## Nb4NiInC2 in P-6m2, No. 187, (11-20) slab, t_film = 6.2 Å
r2SCAN meta-GGA results
calculated band gap Eg: 0.0 eV

## Mo3Co3Al2 in R32, No. 155, (10-10) slab, t_film = 10.0 Å
r2SCAN meta-GGA results
calculated band gap Eg: 0.0 eV

## Sr3TiSnO7 in I4mm, No. 107
HSE06 hybrid DFT results
calculated band gap Eg: 3.5 eV

## RbKC2 in Pnma, (010) surface, 11.4 Å film
HSE06 hybrid DFT results
calculated band gap Eg: 3.6 eV

## Au8Zn2Sn in C2/m
HSE06 hybrid DFT results
calculated band gap Eg: 0.0 eV

## SrYAuSe3 in P2_1/m, No. 11, (010) slab, t_film = 4.1 Å
DFT (PBEsol) results
calculated band gap Eg: 1.3 eV

## Mo2SSe3 in Pmc2_1, No. 26, sheet, 2 monolayers
HISS results
calculated band gap Eg: 1.8 eV

## MgZnS2 in P3m1, No. 156
HSE06 hybrid DFT results
calculated band gap Eg: 3.7 eV

## MgRhZn in Pm, No. 6
HSE06 hybrid DFT results
calculated band gap Eg: 0.0 eV

## Ca4FeO5 in I4/m, (001) surface, 9.4 Å film
r2SCAN meta-GGA results
remark: doubtful: the run may have ended in a false, metastable or unconverged electronic or spin state
calculated band gap Eg: 0.2 eV

## CaLa2Ag6 in P6/mmm, No. 191, (10-10) slab, t_film = 21.4 Å
vdW-DF-cx results
calculated band gap Eg: 0.0 eV

## Te (tellurium) in C2, No. 5
HSE06+D3(BJ) results
calculated band gap Eg: 0.4 eV
lab value: Te (P3121): band gap 0.34 eV (crystalline Te)

## Hf2Au3 in I4/mmm, No. 139
r2SCAN meta-GGA results
calculated band gap Eg: 0.0 eV

## Hf3TaNb2C6 in C2/m, No. 12
DFT (PBEsol) results
calculated band gap Eg: 0.0 eV

## CrBO4 in I-4, No. 82, (100) slab, t_film = 4.6 Å
MS1 results
calculated band gap Eg: 1.0 eV

## Fe6Co5Ni in P-3m1, No. 164, (10-10) slab, t_film = 6.9 Å
HSE06 hybrid DFT results
calculated band gap Eg: 0.0 eV

## CuAl4 in R-3m, No. 166, (10-11) slab, t_film = 12.1 Å
HSE06 hybrid DFT results
calculated band gap Eg: 0.0 eV

## ZrBrCl in P2_1/m, No. 11, sheet, 1-layer-thick film
HSE06+D3 results
calculated band gap Eg: 1.1 eV

## Rb4NiO4 in C2/m, No. 12, (010) slab, t_film = 12.7 Å
HSE06 hybrid DFT results
calculated band gap Eg: 0.8 eV

## Ru6Pt in R-3m, (10-11) surface, 9.3 Å film
DFT (PBEsol) results
calculated band gap Eg: 0.0 eV

## Co3Ag in P-6m2, No. 187, (11-20) slab, t_film = 5.2 Å
HSE06 hybrid DFT results
calculated band gap Eg: 0.0 eV

## CrTeBr in P-1
HSE06 hybrid DFT results
calculated band gap Eg: 0.8 eV

## ZnSn4 in Ccce, No. 68, (001) slab, t_film = 9.8 Å
HSE06 hybrid DFT results
calculated band gap Eg: 0.0 eV

## MgHgSe2 in Pmn2_1, No. 31
GLLB-SC results
calculated band gap Eg: 1.4 eV